Calculated properties

Formula & System & Theory & Remark & Result \\
\hline
aminated m-HfO2(001) (3.8 μ-NH2 and 3.8 μ-OH per nm²) & reaction [C6H6N]* + MoO2Cl2 → Cl* + [C6H6N]MoO2Cl at a full inhibitor layer of aniline (bound by aniline + NH2* → C6H6N* + NH3; 3.8 per nm²), less one molecule per cell,, surface cell area 1.06 nm² & ωB97M-V//r2SCAN+rVV10 & not checked against measurements; in the adsorbed product the ligand only bridges to the surface; the slab has a lower form & reaction energy to the adsorbed products, relative to the separated reactants -1.50 eV \\
clean Cu(110) & reaction C4H9S* → C4H8 + SH* at a full inhibitor layer of butanethiol (bound by BuSH → C4H9S* + ½ H2; 5.6 per nm²), surface cell area 1.08 nm² & optB88-vdW//r2SCAN+rVV10 & r2SCAN+rVV10 missed its lab check on layers' densities and losses; a surface atom is also pulled from its site; other bonds change too & ΔE_rxn to the adsorbed products 0.95 eV; reaction energy to the separated products 1.66 eV; desorption energy of the gaseous by-product 0.71 eV \\